DFT results

At the r2SCAN level, Ga2PtRu (P4/mmm) shows a R(450 nm) of 45 %, a R(550 nm) of 51 %, a R(633 nm) of 50 % and a R(650 nm) of 50 %.

At the r2SCAN level, Zn7Cu5Sr (Imm2) shows a R(450 nm) of 64 %, a R(550 nm) of 71 %, a R(633 nm) of 76 % and a R(650 nm) of 77 %.

At the r2SCAN level, ZrHfSb (I4/mmm) shows a R(450 nm) of 41 %, a R(550 nm) of 46 %, a R(633 nm) of 56 % and a R(650 nm) of 57 %.

According to r2SCAN, PdIrRh2 (R-3m) has a R(450 nm) of 74 %, a R(550 nm) of 81 %, a R(633 nm) of 80 % and a R(650 nm) of 80 %.

At the r2SCAN level, InPdMg3 (C2/m) shows a R(450 nm) of 70 %, a R(550 nm) of 66 %, a R(633 nm) of 62 % and a R(650 nm) of 62 %.

According to r2SCAN, InCuRu2Sc4 (R-3m) has a R(450 nm) of 44 %, a R(550 nm) of 46 %, a R(633 nm) of 41 % and a R(650 nm) of 41 %.

According to r2SCAN, Bi3In3Zr10 (P-62m) has a R(450 nm) of 42 %, a R(550 nm) of 55 %, a R(633 nm) of 53 % and a R(650 nm) of 53 %.

According to r2SCAN, Pt2Sr3Ge4 (C2/m) has a R(450 nm) of 43 %, a R(550 nm) of 46 %, a R(633 nm) of 41 % and a R(650 nm) of 41 %.

According to r2SCAN, Zn15Ag2La2 (R-3m) has a R(450 nm) of 66 %, a R(550 nm) of 65 %, a R(633 nm) of 64 % and a R(650 nm) of 64 %.

At the r2SCAN level, Cu2Sb (P4/nmm) shows a R(450 nm) of 58 %, a R(550 nm) of 52 %, a R(633 nm) of 41 % and a R(650 nm) of 43 %.

At the r2SCAN level, Sn3Sr7O2 (Cmmm) shows a R(450 nm) of 33 %, a R(550 nm) of 39 %, a R(633 nm) of 36 % and a R(650 nm) of 36 %.

According to r2SCAN, Sc4CSe3 (I4/mmm) has a R(450 nm) of 29 %, a R(550 nm) of 25 %, a R(633 nm) of 22 % and a R(650 nm) of 20 %.

According to r2SCAN, Rh8MgY3 (R3m) has a R(450 nm) of 60 %, a R(550 nm) of 66 %, a R(633 nm) of 69 % and a R(650 nm) of 69 %.

According to r2SCAN, SrZn4Ga3 (P4/mmm) has a R(450 nm) of 53 %, a R(550 nm) of 52 %, a R(633 nm) of 54 % and a R(650 nm) of 55 %.

According to r2SCAN, Mn2IrSi (F-43m) has a R(450 nm) of 45 %, a R(550 nm) of 51 %, a R(633 nm) of 46 % and a R(650 nm) of 47 %.

At the r2SCAN level, Pd2DySi (Pnma) shows a R(450 nm) of 46 %, a R(550 nm) of 53 %, a R(633 nm) of 54 % and a R(650 nm) of 53 %.

At the r2SCAN level, Pt5PdSc4 (C2/m) shows a R(450 nm) of 48 %, a R(550 nm) of 53 %, a R(633 nm) of 52 % and a R(650 nm) of 52 %.

At the r2SCAN level, BaAg3Ga (Fmm2) shows a R(450 nm) of 59 %, a R(550 nm) of 62 %, a R(633 nm) of 65 % and a R(650 nm) of 66 %.

At the r2SCAN level, SrNi2P4 (Fddd) shows a R(450 nm) of 40 %, a R(550 nm) of 40 %, a R(633 nm) of 40 % and a R(650 nm) of 40 %.

At the r2SCAN level, Ga3Zr (I4/mmm) shows a R(450 nm) of 60 %, a R(550 nm) of 56 %, a R(633 nm) of 51 % and a R(650 nm) of 51 %.

According to r2SCAN, Zn10Cu2Hf (Fmmm) has a R(450 nm) of 55 %, a R(550 nm) of 54 %, a R(633 nm) of 56 % and a R(650 nm) of 57 %.

According to r2SCAN, AgPtSr2 (P4/mmm) has a R(450 nm) of 53 %, a R(550 nm) of 55 %, a R(633 nm) of 52 % and a R(650 nm) of 52 %.

At the r²SCAN+rVV10 level, GeTeSe (P21/m) shows a R(450 nm) of 43 %, a R(550 nm) of 46 %, a R(633 nm) of 52 % and a R(650 nm) of 52 %.

According to r2SCAN, CrMn2Fe5 (I4/mmm) has a R(450 nm) of 50 %, a R(550 nm) of 54 %, a R(633 nm) of 59 % and a R(650 nm) of 60 %.